Relaxed structures from a DFT study of interstitial Cu at the Cd core of the 30° Shockley partial in CdTe (F-43m)

They can include metastable forms and reference structures, such as a clean host or a free molecule. Learned potentials proposed many of the starting structures, and made any amorphous part.

The defect in the perfect supercell (Cd288CuTe288), relaxed in r2SCAN:
577
Lattice="24.0947 -22.7167 0 24.0947 22.7167 0 0 0 18.5481" pbc="T T T"
Te 24.089 -19.881 -0.001
Cd 26.766 -18.934 -0.001
Te 18.738 -16.088 -0.001
Te 26.766 -16.093 -0.001
Cd 21.414 -15.142 -0.001
Te 13.385 -12.301 0
Te 21.413 -12.304 -0.001
Cd 16.061 -11.355 -0.001
Te 16.061 -8.516 -0.001
Cd 10.708 -7.569 -0.001
Te 10.707 -4.729 -0.001
Te 18.738 -4.731 -0.002
Te 42.811 -4.741 0.001
Cd 5.354 -3.783 0
Cd 13.384 -3.784 -0.001
Te 45.504 -0.953 0
Te 5.354 -0.943 0
Te 13.384 -0.942 -0.001
Te 21.418 -0.948 -0.002
Cd 8.031 0.004 -0.001
Cd 16.061 0 -0.001
Cd 40.158 0.008 -0.002
Te 8.034 2.848 0
Te 16.062 2.846 0
Te 24.098 2.837 -0.001
Te 40.156 2.844 -0.001
Cd 10.708 3.795 -0.001
Cd 18.746 3.773 0
Cd 34.802 3.792 -0.001
Cd 42.834 3.791 -0.001
Te 10.708 6.65 0
Te 18.752 6.619 0
Te 26.776 6.625 0
Te 34.803 6.629 0
Cd 13.406 7.484 0.039
Cd 21.434 7.56 0
Cd 29.453 7.573 -0.001
Cd 37.48 7.577 0
Te 21.428 10.404 0.001
Te 29.451 10.412 0.001
Cd 24.11 11.357 0.001
Cd 32.129 11.361 0
Te 24.09 14.197 0.002
Te 32.125 14.201 0
Cd 26.772 15.146 0.001
Cd 18.831 15.154 0.04
Te 26.769 17.985 0.001
Cd 21.408 18.926 0
Cd 24.089 22.713 0
Cu 13.907 12.884 0.893
Cd 22.755 -18.928 2.318
Te 22.753 -16.09 2.317
Te 30.779 -16.095 2.318
Cd 17.4 -15.14 2.318
Cd 25.428 -15.145 2.317
Te 17.399 -12.302 2.318
Te 25.429 -12.305 2.316
Te 33.428 -12.313 2.308
Cd 12.047 -11.355 2.318
Cd 20.075 -11.356 2.317
Cd 28.101 -11.358 2.316
Te 12.046 -8.515 2.318
Te 20.076 -8.517 2.317
Te 28.107 -8.519 2.314
Te 36.153 -8.527 2.261
Cd 14.723 -7.57 2.317
Cd 22.752 -7.572 2.315
Cd 30.773 -7.56 2.304
Te 6.691 -4.73 2.318
Te 14.722 -4.729 2.317
Te 22.753 -4.732 2.316
Te 30.779 -4.727 2.311
Te 38.814 -4.696 2.308
Cd 9.368 -3.784 2.317
Cd 17.399 -3.785 2.316
Cd 25.428 -3.785 2.313
Cd 33.447 -3.777 2.304
Cd 41.508 -3.77 2.331
Te 1.334 -0.948 2.318
Te 9.368 -0.943 2.318
Te 17.4 -0.944 2.317
Te 25.432 -0.947 2.315
Te 33.464 -0.944 2.314
Te 41.496 -0.939 2.319
Cd 4.013 -0.002 2.318
Cd 12.045 0.001 2.317
Cd 20.079 -0.005 2.317
Cd 28.107 0.002 2.314
Cd 36.138 0.009 2.316
Cd 44.177 0.007 2.32
Te 4.011 2.838 2.318
Te 12.046 2.846 2.317
Te 20.082 2.837 2.319
Te 28.111 2.84 2.317
Te 36.141 2.844 2.317
Te 44.172 2.843 2.318
Cd 6.687 3.779 2.319
Cd 14.726 3.772 2.324
Cd 22.761 3.78 2.318
Cd 30.788 3.789 2.316
Cd 38.818 3.792 2.318
Te 22.763 6.621 2.321
Te 30.789 6.627 2.318
Te 38.818 6.629 2.318
Cd 17.435 7.55 2.326
Cd 9.358 7.555 2.33
Cd 25.442 7.57 2.319
Cd 33.466 7.576 2.318
Te 17.422 10.397 2.338
Te 25.438 10.41 2.321
Te 33.465 10.415 2.319
Cd 20.111 11.334 2.327
Cd 28.117 11.36 2.319
Te 28.109 14.199 2.318
Cd 22.77 15.146 2.325
Cd 30.787 15.147 2.318
Te 22.749 17.982 2.318
Cd 25.431 18.931 2.318
Cd 38.865 -7.493 2.397
Te 14.746 6.626 2.355
Cd 11.987 11.288 2.398
Te 20.085 14.177 2.356
Te 24.092 -19.875 4.636
Cd 26.769 -18.931 4.637
Te 18.738 -16.088 4.636
Te 26.767 -16.091 4.636
Cd 21.415 -15.142 4.636
Cd 29.441 -15.149 4.639
Te 13.385 -12.301 4.636
Te 21.414 -12.303 4.636
Te 29.44 -12.307 4.635
Cd 16.061 -11.355 4.636
Cd 24.089 -11.357 4.635
Cd 32.11 -11.367 4.649
Te 16.06 -8.516 4.636
Te 24.092 -8.518 4.633
Te 32.137 -8.526 4.61
Cd 10.707 -7.57 4.636
Cd 18.737 -7.57 4.635
Cd 26.765 -7.57 4.632
Te 10.706 -4.73 4.636
Te 18.737 -4.731 4.635
Te 26.768 -4.732 4.632
Te 34.814 -4.741 4.61
Te 42.838 -4.725 4.644
Cd 5.353 -3.786 4.636
Cd 13.383 -3.785 4.635
Cd 21.414 -3.787 4.634
Cd 29.439 -3.78 4.633
Cd 37.484 -3.768 4.649
Te 5.351 -0.947 4.636
Te 13.383 -0.944 4.635
Te 21.417 -0.947 4.636
Te 29.447 -0.944 4.632
Te 37.48 -0.938 4.635
Te 45.511 -0.943 4.638
Cd 0.001 0.003 4.638
Cd 8.028 -0.004 4.637
Cd 16.062 -0.006 4.637
Cd 24.093 -0.002 4.634
Cd 32.122 0.005 4.633
Cd 40.159 0.01 4.639
Te 8.027 2.838 4.637
Te 16.065 2.838 4.641
Te 24.097 2.838 4.637
Te 32.127 2.841 4.635
Te 40.157 2.845 4.637
Cd 10.704 3.773 4.64
Cd 18.746 3.774 4.64
Cd 26.774 3.786 4.635
Cd 34.802 3.792 4.636
Cd 42.834 3.792 4.637
Te 10.702 6.62 4.643
Te 18.753 6.617 4.649
Te 26.775 6.625 4.638
Te 34.803 6.629 4.637
Cd 21.433 7.561 4.644
Cd 29.453 7.574 4.637
Cd 37.48 7.577 4.636
Te 29.451 10.413 4.638
Cd 16.072 11.352 4.647
Cd 24.109 11.357 4.641
Cd 32.128 11.361 4.637
Te 24.098 14.196 4.643
Te 32.124 14.201 4.636
Cd 26.777 15.146 4.639
Te 26.768 17.985 4.636
Cd 21.428 18.938 4.641
Cd 34.789 -7.562 4.72
Cd 13.375 7.549 4.668
Te 13.396 10.397 4.662
Te 21.43 10.403 4.65
Te 16.08 14.193 4.662
Cd 18.759 15.162 4.669
Te 28.115 -8.519 6.944
Cd 30.789 -7.572 6.937
Te 30.791 -4.735 6.942
Cd 33.465 -3.788 6.937
Te 33.467 -0.951 6.945
Cd 22.755 -18.927 6.955
Te 22.753 -16.089 6.955
Te 30.78 -16.094 6.956
Cd 17.4 -15.14 6.955
Cd 25.428 -15.144 6.955
Te 17.399 -12.301 6.955
Te 25.428 -12.304 6.953
Te 33.458 -12.312 6.957
Cd 12.047 -11.355 6.955
Cd 20.075 -11.355 6.954
Cd 28.101 -11.358 6.955
Te 12.045 -8.516 6.955
Te 20.076 -8.516 6.954
Te 36.17 -8.538 6.966
Cd 14.722 -7.57 6.954
Cd 22.751 -7.572 6.952
Cd 38.837 -7.554 6.978
Te 6.69 -4.732 6.955
Te 14.721 -4.73 6.954
Te 22.753 -4.732 6.952
Te 38.824 -4.724 6.957
Cd 9.368 -3.787 6.955
Cd 17.399 -3.787 6.954
Cd 25.428 -3.785 6.951
Cd 41.503 -3.772 6.964
Te 1.337 -0.945 6.956
Te 9.367 -0.947 6.955
Te 17.4 -0.947 6.956
Te 25.432 -0.947 6.952
Te 41.497 -0.938 6.957
Cd 4.015 -0.001 6.955
Cd 12.045 -0.006 6.956
Cd 20.078 -0.005 6.955
Cd 28.107 0.002 6.951
Cd 36.139 0.01 6.955
Cd 44.177 0.008 6.957
Te 4.012 2.839 6.955
Te 12.046 2.837 6.957
Te 20.082 2.836 6.959
Te 28.112 2.841 6.954
Te 36.141 2.845 6.954
Te 44.172 2.844 6.955
Cd 6.688 3.781 6.957
Cd 14.724 3.773 6.961
Cd 22.76 3.78 6.957
Cd 30.788 3.789 6.953
Cd 38.818 3.793 6.955
Te 14.73 6.617 6.971
Te 22.764 6.62 6.963
Te 30.789 6.627 6.955
Te 38.818 6.63 6.955
Cd 9.359 7.561 6.964
Cd 17.407 7.564 6.962
Cd 25.442 7.57 6.958
Cd 33.466 7.576 6.955
Te 17.408 10.408 6.958
Te 25.439 10.41 6.96
Te 33.465 10.415 6.956
Cd 12.036 11.336 6.979
Cd 20.088 11.356 6.962
Cd 28.117 11.36 6.957
Te 20.089 14.195 6.972
Te 28.111 14.199 6.958
Cd 22.769 15.149 6.963
Cd 30.789 15.146 6.956
Te 22.758 17.986 6.958
Cd 25.437 18.933 6.957
Te 24.092 -19.875 9.274
Cd 26.769 -18.931 9.274
Te 18.738 -16.087 9.274
Te 26.767 -16.091 9.273
Cd 21.415 -15.141 9.273
Cd 29.441 -15.147 9.274
Te 13.385 -12.301 9.274
Te 21.414 -12.302 9.273
Te 29.443 -12.307 9.271
Cd 16.061 -11.354 9.273
Cd 24.089 -11.357 9.272
Cd 32.113 -11.358 9.273
Te 16.06 -8.515 9.273
Te 24.095 -8.518 9.268
Te 32.125 -8.519 9.258
Cd 10.707 -7.571 9.274
Cd 18.737 -7.57 9.273
Cd 26.77 -7.571 9.262
Cd 34.794 -7.566 9.266
Te 10.706 -4.731 9.274
Te 18.737 -4.73 9.274
Te 26.772 -4.733 9.265
Te 34.804 -4.731 9.258
Te 42.839 -4.73 9.277
Cd 5.355 -3.786 9.274
Cd 13.383 -3.788 9.273
Cd 21.414 -3.788 9.272
Cd 29.446 -3.785 9.261
Cd 37.476 -3.773 9.274
Te 5.352 -0.946 9.274
Te 13.384 -0.947 9.274
Te 21.417 -0.948 9.274
Te 29.45 -0.947 9.266
Te 37.48 -0.939 9.272
Te 45.512 -0.943 9.275
Cd 0.001 0.003 9.274
Cd 8.029 -0.003 9.274
Cd 16.062 -0.006 9.275
Cd 24.094 -0.003 9.272
Cd 32.125 0.002 9.263
Cd 40.157 0.01 9.275
Te 8.028 2.838 9.274
Te 16.065 2.836 9.279
Te 24.098 2.837 9.275
Te 32.128 2.839 9.269
Te 40.157 2.846 9.274
Cd 10.704 3.778 9.275
Cd 18.742 3.78 9.276
Cd 26.774 3.786 9.273
Cd 34.802 3.792 9.272
Cd 42.835 3.792 9.274
Te 10.707 6.621 9.276
Te 18.745 6.623 9.278
Te 26.776 6.625 9.276
Te 34.804 6.63 9.273
Cd 13.383 7.56 9.286
Cd 21.424 7.568 9.278
Cd 29.453 7.574 9.274
Cd 37.48 7.577 9.274
Te 13.393 10.402 9.282
Te 21.422 10.409 9.279
Te 29.451 10.413 9.276
Cd 16.067 11.356 9.275
Cd 24.102 11.358 9.277
Cd 32.129 11.361 9.274
Te 16.075 14.195 9.282
Te 24.099 14.197 9.28
Te 32.124 14.2 9.276
Cd 26.778 15.146 9.277
Cd 18.752 15.151 9.287
Te 26.772 17.985 9.275
Cd 21.423 18.938 9.276
Cd 22.755 -18.928 11.592
Te 22.753 -16.089 11.592
Te 30.782 -16.093 11.592
Cd 17.401 -15.14 11.592
Cd 25.428 -15.145 11.592
Te 17.399 -12.301 11.592
Te 25.427 -12.305 11.59
Te 33.459 -12.308 11.586
Cd 12.047 -11.354 11.592
Cd 20.075 -11.355 11.591
Cd 28.1 -11.359 11.588
Cd 36.129 -11.358 11.583
Te 12.046 -8.515 11.593
Te 20.077 -8.517 11.59
Te 28.104 -8.52 11.583
Te 36.142 -8.519 11.576
Cd 14.723 -7.57 11.592
Cd 22.754 -7.572 11.587
Cd 30.775 -7.568 11.572
Cd 38.814 -7.56 11.583
Te 6.69 -4.732 11.594
Te 14.722 -4.729 11.593
Te 22.756 -4.733 11.589
Te 30.785 -4.731 11.581
Te 38.82 -4.726 11.587
Cd 9.368 -3.787 11.593
Cd 17.399 -3.785 11.593
Cd 25.431 -3.787 11.585
Cd 33.456 -3.775 11.573
Cd 41.497 -3.774 11.588
Te 1.337 -0.945 11.593
Te 9.367 -0.947 11.593
Te 17.4 -0.944 11.596
Te 25.435 -0.949 11.588
Te 33.464 -0.94 11.584
Te 41.496 -0.94 11.592
Cd 4.015 0 11.592
Cd 12.044 -0.005 11.592
Cd 20.078 -0.004 11.592
Cd 28.11 0 11.585
Cd 36.139 0.01 11.588
Cd 44.175 0.007 11.592
Te 4.012 2.839 11.592
Te 12.046 2.837 11.592
Te 20.081 2.837 11.593
Te 28.113 2.838 11.589
Te 36.142 2.846 11.591
Te 44.172 2.844 11.592
Cd 6.688 3.782 11.591
Cd 14.723 3.777 11.596
Cd 22.759 3.782 11.592
Cd 30.789 3.787 11.588
Cd 38.819 3.793 11.593
Te 14.728 6.62 11.602
Te 22.761 6.623 11.594
Te 30.79 6.626 11.592
Te 38.818 6.63 11.592
Cd 9.36 7.568 11.588
Cd 17.405 7.566 11.594
Cd 25.439 7.571 11.593
Cd 33.466 7.576 11.592
Te 17.407 10.408 11.59
Te 25.437 10.411 11.595
Te 33.465 10.415 11.593
Cd 20.086 11.358 11.595
Cd 28.115 11.36 11.594
Te 20.085 14.197 11.602
Te 28.108 14.199 11.598
Cd 22.765 15.148 11.597
Cd 30.787 15.145 11.595
Te 22.758 17.986 11.593
Cd 25.437 18.933 11.593
Te 24.092 -19.876 13.911
Cd 26.769 -18.931 13.911
Te 18.738 -16.088 13.911
Te 26.768 -16.092 13.911
Cd 21.414 -15.142 13.91
Cd 29.442 -15.147 13.909
Te 13.385 -12.301 13.911
Te 21.413 -12.304 13.91
Te 29.44 -12.307 13.907
Cd 16.062 -11.354 13.91
Cd 24.088 -11.358 13.908
Cd 32.109 -11.356 13.894
Te 16.062 -8.515 13.91
Te 24.091 -8.519 13.907
Te 32.112 -8.518 13.894
Cd 10.708 -7.569 13.911
Cd 18.739 -7.571 13.909
Cd 26.764 -7.571 13.902
Cd 34.773 -7.551 13.863
Te 10.707 -4.729 13.912
Te 18.739 -4.731 13.91
Te 26.769 -4.733 13.904
Te 34.797 -4.72 13.895
Te 42.838 -4.726 13.906
Cd 5.352 -3.787 13.912
Cd 13.384 -3.784 13.911
Cd 21.416 -3.788 13.907
Cd 29.442 -3.782 13.898
Cd 37.472 -3.771 13.895
Te 5.35 -0.947 13.911
Te 13.384 -0.942 13.913
Te 21.418 -0.948 13.909
Te 29.449 -0.945 13.905
Te 37.479 -0.938 13.908
Te 45.511 -0.943 13.911
Cd 0.001 0.003 13.911
Cd 8.028 -0.003 13.911
Cd 16.06 0.002 13.914
Cd 24.096 -0.003 13.907
Cd 32.123 0.006 13.902
Cd 40.158 0.008 13.91
Te 8.027 2.838 13.91
Te 16.062 2.846 13.918
Te 24.098 2.837 13.909
Te 32.127 2.843 13.908
Te 40.157 2.844 13.911
Cd 10.703 3.776 13.909
Cd 18.744 3.778 13.911
Cd 26.775 3.785 13.908
Cd 34.803 3.793 13.909
Cd 42.834 3.791 13.911
Te 10.703 6.62 13.906
Te 18.746 6.621 13.91
Te 26.776 6.624 13.91
Te 34.804 6.63 13.911
Cd 13.372 7.567 13.904
Cd 21.426 7.566 13.912
Cd 29.454 7.573 13.91
Cd 37.48 7.578 13.911
Te 13.383 10.41 13.9
Te 21.424 10.408 13.911
Te 29.451 10.412 13.912
Cd 16.053 11.365 13.887
Cd 24.104 11.358 13.912
Cd 32.128 11.361 13.911
Te 16.064 14.201 13.9
Te 24.089 14.197 13.92
Te 32.125 14.2 13.912
Cd 26.77 15.145 13.916
Cd 18.74 15.159 13.905
Te 26.767 17.984 13.914
Cd 21.425 18.938 13.909
Cd 22.754 -18.929 16.229
Te 22.752 -16.091 16.229
Te 30.784 -16.092 16.229
Cd 17.4 -15.14 16.229
Cd 25.428 -15.145 16.228
Te 17.399 -12.302 16.229
Te 25.426 -12.306 16.227
Te 33.451 -12.306 16.217
Cd 12.047 -11.354 16.229
Cd 20.075 -11.356 16.228
Cd 28.099 -11.358 16.223
Cd 36.104 -11.336 16.172
Te 12.046 -8.515 16.229
Te 20.076 -8.517 16.228
Te 28.102 -8.52 16.223
Te 36.12 -8.504 16.189
Cd 14.723 -7.569 16.229
Cd 22.753 -7.572 16.226
Cd 30.77 -7.564 16.209
Cd 38.785 -7.545 16.172
Te 6.691 -4.73 16.23
Te 14.723 -4.729 16.229
Te 22.754 -4.733 16.226
Te 30.781 -4.729 16.219
Te 38.815 -4.72 16.218
Cd 9.368 -3.784 16.23
Cd 17.4 -3.785 16.228
Cd 25.429 -3.786 16.223
Cd 33.451 -3.773 16.21
Cd 41.496 -3.777 16.214
Te 1.334 -0.948 16.23
Te 9.369 -0.942 16.23
Te 17.401 -0.944 16.23
Te 25.434 -0.948 16.226
Te 33.463 -0.939 16.223
Te 41.495 -0.944 16.23
Cd 4.012 -0.002 16.23
Cd 12.045 0.003 16.23
Cd 20.08 -0.005 16.227
Cd 28.109 0.002 16.223
Cd 36.138 0.011 16.224
Cd 44.175 0.005 16.229
Te 4.012 2.839 16.23
Te 12.047 2.848 16.231
Te 20.083 2.837 16.229
Te 28.112 2.84 16.227
Te 36.141 2.846 16.228
Te 44.171 2.841 16.23
Cd 6.688 3.782 16.228
Cd 14.722 3.794 16.233
Cd 22.762 3.779 16.228
Cd 30.789 3.788 16.227
Cd 38.819 3.793 16.229
Te 14.724 6.649 16.234
Te 22.764 6.621 16.228
Te 30.79 6.627 16.229
Te 38.818 6.63 16.229
Cd 9.361 7.568 16.214
Cd 17.418 7.554 16.231
Cd 25.442 7.57 16.229
Cd 33.466 7.576 16.229
Te 17.414 10.403 16.197
Te 25.438 10.41 16.23
Te 33.465 10.415 16.23
Cd 20.102 11.349 16.231
Cd 28.117 11.359 16.23
Te 20.057 14.19 16.234
Te 28.109 14.198 16.232
Cd 22.748 15.144 16.234
Cd 30.788 15.147 16.23
Te 22.747 17.981 16.232
Cd 25.43 18.93 16.232
Cd 29.44 -15.149 18.546
Te 29.439 -12.307 18.544
Cd 24.088 -11.358 18.546
Cd 32.103 -11.352 18.523
Te 24.091 -8.519 18.545
Te 32.111 -8.516 18.533
Cd 18.737 -7.571 18.546
Cd 26.765 -7.571 18.542
Cd 34.764 -7.546 18.484
Te 26.767 -4.733 18.543
Te 34.794 -4.721 18.534
Cd 21.415 -3.788 18.545
Cd 29.439 -3.78 18.537
Cd 37.465 -3.768 18.524
Te 29.448 -0.944 18.543
Te 37.478 -0.937 18.544
Cd 24.095 -0.003 18.544
Cd 32.122 0.005 18.543
Te 32.126 2.842 18.546
Cd 26.775 3.785 18.546
Te 13.376 10.459 18.532
Cd 16.161 11.288 18.536
Te 16.015 14.191 18.532
